Within r2SCAN+rVV10, NiBi3 [P21/m] is found to have a theoretical band gap of 0.00 eV. Experimentally, NiBi3 (orthorhombic, Pnma) has a band gap of 0 eV (a metal, no gap).